Simulation summary

With r2SCAN, we obtain for Rh migration by the vacancy mechanism in NbAl3 (I4/mmm) (on Al's site, paired with a vacancy of Al) a Bader charge of Rh (in the lowest state) of -2.57 e, a magnetic moment of Rh (in the lowest state) of 0 μB, a relaxation volume (in the lowest state) of -1.9 Å³, a shortest Rh-Al distance (in the lowest state) of 2.62 Å and a shortest Rh-Nb distance (in the lowest state) of 2.90 Å.